[DFT-r2SCAN] Pd₄Nb₄SiGe₃ in Pm: average distance from Si to its 9 nearest neighbors = 2.599 Å, average distance from Ge to its 9 nearest neighbors = 2.641 Å